Simulation summary

formula & symmetry & system & theory & remark & result \\
\hline
MoSSe & P6̄m2 & [112̄0], [11̄00] shear strain component = +4.5% & GFN1-xTB (tight binding) & doubtful & orientationally averaged effective hole mass (harmonic average) 1.478 mₑ \\
cubic CsPbF3 & Pm-3m & - & PET-MAD-S 1.6 (machine-learned potential) & - & heat of formation -2.7 eV/atom \\
Zr₂LaCsO₆ & Amm2 & uniaxial ε_[010] = -3%, ε⊥ = 0 & SevenNet-l3i5 (machine-learned potential) & - & energy relative to the unstrained structure 10.43 meV per atom; uniaxial tensile stress (negative in compression) -7.476 GPa \\
NiCu & P-6m2 & - & GGA-PBE & - & heat of formation 0.0 eV/atom \\